Simulation summary

Formula & Case & Functional & Remark & Result \\
\hline
amorphous Ga-Zn oxide (Ga:Zn = 1:2) & O atom (bonded to 2 Ga and 1 Zn; 3.40 Å from the defect) at interstitial H (charge -1; as a hydroxyl; nearest metals Ga at 2.3 Å, Zn at 2.4 Å, Zn at 2.6 Å, Zn at 2.7 Å and Zn at 3.0 Å) & LAK on r²SCAN geometries & such values missed their lab check; a learned potential made the glass; metals trap two of the electrons, and in HSE06 such forms are almost never as stable as charge +1; includes a lasting rearrangement of the glass & ¹⁷O C_Q -3.88 MHz \\
amorphous In-Ga oxide (In:Ga = 1:2) & O atom (bonded to 1 In and 2 Ga at 1.88 to 2.18 Å), defect-free, quenched sample 4 & DFT (r2SCAN) & such values missed their lab check; a learned potential made the glass & ¹⁷O C_Q 5.72 MHz; electric-field-gradient (EFG) asymmetry η 0.85 \\
amorphous InGaZnO_x (In/Ga/Zn molar ratio 2/2/1) & O atom (bonded to 2 In and 1 Ga; 3.21 Å from the defect) at interstitial H (charge -1; as a hydroxyl; nearest metals In at 2.6 Å, Ga at 2.7 Å, In at 2.8 Å, Ga at 2.8 Å and In at 2.8 Å) & HSE06 on r²SCAN geometries & such values missed their lab check; a learned potential made the glass; metals trap two of the electrons, and in HSE06 such forms are almost never as stable as charge +1; includes a lasting rearrangement of the glass & ¹⁷O C_Q 4.33 MHz \\
indium gallium oxide (amorphous, 3 In per 1 Ga) & O atom (bonded to 3 In; 2.82 Å from the defect) at an O vacancy holding one H (charge +1; as H on metal; the missing O was bonded to 4 In; nearest metals In at 2.0 Å, In at 2.2 Å, In at 2.4 Å, In at 2.6 Å and In at 3.3 Å) & HSE06 on r²SCAN geometries & such values missed their lab check; a learned potential made the glass & ¹⁷O C_Q 5.70 MHz \\
indium zinc oxide (amorphous, 1 In per 2 Zn) & O atom (bonded to 1 In and 3 Zn; 3.38 Å from the defect) at interstitial H (charge +1; as a hydroxyl; nearest metals Zn at 2.3 Å, Zn at 2.4 Å, Zn at 2.5 Å, In at 2.6 Å and Zn at 2.7 Å) & DFT (r2SCAN) & such values missed their lab check; a learned potential made the glass; includes a lasting rearrangement of the glass & ¹⁷O C_Q 2.52 MHz; electric-field-gradient (EFG) asymmetry η 0.28 \\
amorphous Ga$_2$O$_3$ & O atom (bonded to 3 Ga; 3.29 Å from the defect) at an O vacancy holding one H (charge -1; as H on metal; the missing O was bonded to 3 Ga; nearest metals Ga at 1.4 Å, Ga at 1.7 Å, Ga at 2.1 Å, Ga at 3.1 Å and Ga at 3.5 Å) & DFT (r2SCAN) & such values missed their lab check; a learned potential made the glass; metals trap two of the electrons & ¹⁷O C_Q 5.15 MHz; electric-field-gradient (EFG) asymmetry η 0.54 \\
indium zinc oxide (amorphous, 1 In per 5 Zn) & O atom (bonded to 4 Zn; 2.64 Å from the defect) at interstitial H (charge -1; as H on metal; nearest metals Zn at 1.7 Å, Zn at 1.7 Å, Zn at 2.1 Å, Zn at 2.6 Å and In at 3.1 Å) & HSE06 on r²SCAN geometries & such values missed their lab check; a learned potential made the glass; usually not the lowest form at this charge & ¹⁷O C_Q -1.37 MHz \\
amorphous InGaZnO_x (In/Ga/Zn molar ratio 2/3/1) & O atom (bonded to 2 In and 1 Ga at 1.83 to 2.19 Å), non-defective cell, melt-quench realization 3 & DFT (r2SCAN) & such values missed their lab check; a learned potential made the glass & ¹⁷O C_Q -2.14 MHz; electric-field-gradient (EFG) asymmetry η 0.89 \\
gallium zinc oxide (amorphous, 1 Ga per 1 Zn) & O atom (bonded to 1 Ga and 2 Zn at 1.84 to 1.88 Å), non-defective cell, melt-quench realization 3 & DFT (r2SCAN) & such values missed their lab check; a learned potential made the glass & ¹⁷O C_Q 4.93 MHz; electric-field-gradient (EFG) asymmetry η 0.87 \\
amorphous In$_2$O$_3$ & O atom (bonded to 3 In; 3.61 Å from the defect) at two interstitial H from a split H2 (charge 0; as one H on metal and a hydroxyl; the metals nearest to either H are In at 1.9 Å, In at 2.1 Å, In at 2.6 Å, In at 2.6 Å and In at 3.1 Å) & LAK on r²SCAN geometries & such values missed their lab check; a learned potential made the glass; includes a lasting rearrangement of the glass & ¹⁷O C_Q 2.43 MHz \\
amorphous InGaZnO_x (In/Ga/Zn molar ratio 1/3/6) & O atom (bonded to 1 In, 1 Ga and 2 Zn; 3.31 Å from the defect) at an O vacancy holding one H (charge -1; as H on metal; the missing O was bonded to 1 In, 1 Ga and 2 Zn; nearest metals Zn at 1.5 Å, Ga at 1.7 Å, Zn at 2.0 Å, In at 2.6 Å and Ga at 3.5 Å) & LAK on r²SCAN geometries & such values missed their lab check; a learned potential made the glass; metals trap two of the electrons, and in HSE06 such forms are almost never as stable as charge +1 & ¹⁷O C_Q -2.23 MHz \\
indium gallium oxide (amorphous, 1 In per 1 Ga) & O atom (neighbours In at 2.05 Å (which has 4 O), In at 2.16 Å (5 O), In at 2.31 Å (6 O), In at 2.35 Å (6 O); 2.18 Å from the defect) at an O vacancy (charge +2; the missing O was bonded to 3 In and 1 Ga; nearest metals In at 2.4 Å, In at 2.4 Å, Ga at 2.5 Å, In at 2.6 Å and Ga at 3.1 Å) & DFT (r2SCAN) & such values missed their lab check; a learned potential made the glass; includes a lasting rearrangement of the glass & ¹⁷O C_Q 1.66 MHz; electric-field-gradient (EFG) asymmetry η 0.62 \\
amorphous InGaZnO_x (In/Ga/Zn molar ratio 1/1/2) & O atom (bonded to 2 In and 1 Zn; to 3 In and 1 Zn without the defect; 2.65 Å from the defect) at two interstitial H from a split H2 (charge 0; as one H on metal and a hydroxyl; the metals nearest to either H are Zn at 1.6 Å, Zn at 2.5 Å, In at 2.6 Å, In at 2.6 Å and In at 2.8 Å) & LAK on r²SCAN geometries & such values missed their lab check; a learned potential made the glass & ¹⁷O C_Q 3.86 MHz \\
amorphous InGaZnO_x (In/Ga/Zn molar ratio 5/1/6) & O atom (bonded to 2 In and 2 Ga; 3.56 Å from the defect) at an O vacancy (charge 0; the missing O was bonded to 3 In; nearest metals In at 1.5 Å, In at 2.2 Å, In at 2.6 Å, In at 3.5 Å and Zn at 3.5 Å) & DFT (r2SCAN) & such values missed their lab check; a learned potential made the glass; includes a lasting rearrangement of the glass & ¹⁷O C_Q 3.50 MHz; electric-field-gradient (EFG) asymmetry η 0.07 \\
amorphous InGaZnO_x (In/Ga/Zn molar ratio 4/1/1) & O atom (bonded to 4 In; 2.64 Å from the defect) at an O vacancy holding two H (charge 0; as two H on metals; the missing O was bonded to 4 In; nearest metals In at 2.1 Å, In at 2.2 Å, In at 2.3 Å, In at 2.4 Å and Ga at 3.2 Å) & HSE06 on r²SCAN geometries & such values missed their lab check; a learned potential made the glass & ¹⁷O C_Q 2.37 MHz \\
amorphous InGaZnO_x (In/Ga/Zn molar ratio 1/3/2) & O atom (bonded to 2 Ga and 1 Zn at 1.81 to 1.94 Å), non-defective cell, melt-quench realization 8 & DFT (r2SCAN) & such values missed their lab check; a learned potential made the glass & ¹⁷O C_Q 5.66 MHz; electric-field-gradient (EFG) asymmetry η 0.67 \\
amorphous InGaZnO_x (In/Ga/Zn molar ratio 3/2/1) & O atom (bonded to 3 In and 1 Ga at 1.86 to 2.40 Å), non-defective cell, melt-quench realization 5 & DFT (r2SCAN) & such values missed their lab check; a learned potential made the glass & ¹⁷O C_Q 2.58 MHz; electric-field-gradient (EFG) asymmetry η 0.44 \\
indium zinc oxide (amorphous, 1 In per 1 Zn) & O atom (bonded to 3 In; to 3 In and 1 Zn without the defect; 2.62 Å from the defect) at an O vacancy holding one H (charge +1; as H on metal; the missing O was bonded to 1 In and 2 Zn; nearest metals Zn at 1.8 Å, Zn at 1.9 Å, In at 2.4 Å, In at 3.4 Å and Zn at 3.5 Å) & HSE06 on r²SCAN geometries & such values missed their lab check; a learned potential made the glass & ¹⁷O C_Q 6.21 MHz \\
amorphous InGaZnO_x (In/Ga/Zn molar ratio 2/1/3) & O atom (bonded to 2 In and 2 Zn; 2.79 Å from the defect) at an O vacancy (charge +2; the missing O was bonded to 2 Ga and 2 Zn; nearest metals Ga at 1.9 Å, Zn at 2.4 Å, Ga at 2.4 Å, Zn at 2.5 Å and Zn at 3.6 Å) & HSE06 on r²SCAN geometries & such values missed their lab check; a learned potential made the glass; includes a lasting rearrangement of the glass; the sign means little, as η is near 1 & ¹⁷O C_Q 1.65 MHz \\
gallium zinc oxide (amorphous, 5 Ga per 1 Zn) & O atom (bonded to 3 Ga; 2.34 Å from the defect) at an O vacancy holding one H (charge -1; as H on metal; the missing O was bonded to 2 Ga and 2 Zn; nearest metals Zn at 1.6 Å, Ga at 1.8 Å, Ga at 2.1 Å, Zn at 2.2 Å and Ga at 3.2 Å) & LAK on r²SCAN geometries & such values missed their lab check; a learned potential made the glass; metals trap two of the electrons & ¹⁷O C_Q -5.39 MHz \\
amorphous InGaZnO_x (In/Ga/Zn molar ratio 3/1/1) & O atom (bonded to 2 In, 1 Ga and 1 Zn; 3.22 Å from the defect) at interstitial H (charge +1; as a hydroxyl; nearest metals Ga at 2.4 Å, In at 2.6 Å, Ga at 2.6 Å, In at 2.9 Å and In at 2.9 Å) & LAK on r²SCAN geometries & such values missed their lab check; a learned potential made the glass & ¹⁷O C_Q -2.41 MHz \\
amorphous InGaZnO_x (In/Ga/Zn molar ratio 1/2/1) & O atom (bonded to 2 Ga and 1 Zn; 2.66 Å from the defect) at an O vacancy holding one H (charge -1; as H on metal; the missing O was bonded to 1 In and 2 Ga; nearest metals Ga at 1.9 Å, Ga at 1.9 Å, Zn at 3.0 Å, Ga at 3.1 Å and Ga at 3.2 Å) & HSE06 on r²SCAN geometries & such values missed their lab check; a learned potential made the glass; it may ionize in a larger cell; metals trap two of the electrons, and in HSE06 such forms are almost never as stable as charge +1; includes a lasting rearrangement of the glass; the sign means little, as η is near 1 & ¹⁷O C_Q -5.24 MHz \\
amorphous In-Ga-Zn oxide (In:Ga:Zn = 1:1:4) & O atom (bonded to 2 In and 2 Zn; 2.75 Å from the defect) at an O vacancy (charge 0; the missing O was bonded to 1 In and 2 Zn; nearest metals Zn at 1.6 Å, Zn at 1.7 Å, In at 1.8 Å, Zn at 2.8 Å and In at 3.0 Å) & DFT (r2SCAN) & such values missed their lab check; a learned potential made the glass & ¹⁷O C_Q 2.90 MHz; electric-field-gradient (EFG) asymmetry η 0.20 \\
indium zinc oxide (amorphous, 5 In per 1 Zn) & O atom (bonded to 4 In; 2.62 Å from the defect) at an O vacancy holding two H (charge 0; as two H on metals; the missing O was bonded to 2 In and 1 Zn; nearest metals Zn at 1.9 Å, In at 2.2 Å, In at 2.4 Å, Zn at 3.2 Å and In at 3.4 Å) & HSE06 on r²SCAN geometries & such values missed their lab check; a learned potential made the glass; the structure isn't a minimum in HSE06 & ¹⁷O C_Q 3.36 MHz \\